Simulation summary

r2SCAN meta-GGA gives Zr3Co4Ge4(121) (space group Immm, #71) (remark: on (121), next to Co and Zr) a r2SCAN energy of H2 fragments coadsorbed on neighboring sites of -0.61 eV.
r2SCAN meta-GGA gives Sc2MgO(0001) (space group P63/mmc, #194) (remark: on the Sc side of (0001), nearest to Sc) a r2SCAN energy of H2 fragments coadsorbed on neighboring sites of -2.48 eV.